## Ni2AsBi (space group P-6m2), (11-20) surface, 5.7 Å film
PBEsol results
mean nearest-neighbor separation: 2.419 Å
slab thickness between the outermost nuclei: 4.267 Å
separation of the closest pair of atoms: 2.331 Å

## HfTiN(100) slab (space group Pmn21, orthorhombic), 6.3-Å-thick slab
PBE results
mean nearest-neighbor separation: 2.040 Å
slab thickness between the outermost nuclei: 4.619 Å
separation of the closest pair of atoms: 1.912 Å

## TaTiRu2(110) slab (space group P4/mmm, tetragonal), 6.5-Å-thick slab
PBEsol results
mean nearest-neighbor separation: 2.625 Å
slab thickness between the outermost nuclei: 4.441 Å
separation of the closest pair of atoms: 2.573 Å

## Sc4AlN5(110) slab (space group I4/mmm, tetragonal), 6.7-Å-thick slab
PBE results
mean nearest-neighbor separation: 2.125 Å
slab thickness between the outermost nuclei: 4.447 Å
separation of the closest pair of atoms: 1.951 Å

## stishovite (SiO2) (space group P42/mnm), (110) surface, 15.0 Å film
PBE results
mean nearest-neighbor separation: 1.751 Å
slab thickness between the outermost nuclei: 14.38 Å
separation of the closest pair of atoms: 1.680 Å

## MnP-type NiSi(100) slab, 7.8-Å-thick slab
PBE results
mean nearest-neighbor separation: 2.286 Å
slab thickness between the outermost nuclei: 6.857 Å
separation of the closest pair of atoms: 2.249 Å

## HgCdSTe (space group P3m1), (11-20) surface, 4.4 Å film
r2SCAN results
mean nearest-neighbor separation: 2.538 Å
slab thickness between the outermost nuclei: 3.106 Å
separation of the closest pair of atoms: 2.461 Å

## Mo2Re(001) slab (space group Fmmm, orthorhombic), 19.9-Å-thick slab
PBEsol results
mean nearest-neighbor separation: 2.658 Å
slab thickness between the outermost nuclei: 17.48 Å
separation of the closest pair of atoms: 2.614 Å

## Mg6SiGe2(001) slab (space group Immm, orthorhombic), 6.7-Å-thick slab
PBEsol results
mean nearest-neighbor separation: 2.721 Å
slab thickness between the outermost nuclei: 4.773 Å
separation of the closest pair of atoms: 2.691 Å

## ScAlN2(11-20) slab (space group P3m1, trigonal), 8.3-Å-thick slab
r2SCAN results
mean nearest-neighbor separation: 1.901 Å
slab thickness between the outermost nuclei: 6.916 Å
separation of the closest pair of atoms: 1.806 Å

## PtSeTe(10-10) slab (space group P-3m1, trigonal), 17.0-Å-thick slab
PBEsol results
mean nearest-neighbor separation: 2.575 Å
slab thickness between the outermost nuclei: 15.75 Å
separation of the closest pair of atoms: 2.479 Å

## TaW (space group Cmmm), (010) surface, 13.8 Å film
PBE results
mean nearest-neighbor separation: 2.765 Å
slab thickness between the outermost nuclei: 11.55 Å
separation of the closest pair of atoms: 2.701 Å

## AlN(001) slab (space group Fm-3m, cubic), 4.0-Å-thick slab
r2SCAN results
mean nearest-neighbor separation: 2.019 Å
slab thickness between the outermost nuclei: 2.111 Å
separation of the closest pair of atoms: 2.019 Å

## Li2TaNbO6 (space group R-3), (11-20) surface, 7.8 Å film
PBE results
mean nearest-neighbor separation: 1.909 Å
slab thickness between the outermost nuclei: 7.148 Å
separation of the closest pair of atoms: 1.778 Å

## KFe2As2(101) slab (space group I4/mmm, tetragonal), 7.1-Å-thick slab
PBEsol results
mean nearest-neighbor separation: 2.498 Å
slab thickness between the outermost nuclei: 6.147 Å
separation of the closest pair of atoms: 2.279 Å

## LuYOsAg(110) slab (space group F-43m, cubic), 4.8-Å-thick slab
PBEsol results
mean nearest-neighbor separation: 2.740 Å
slab thickness between the outermost nuclei: 2.736 Å
separation of the closest pair of atoms: 2.676 Å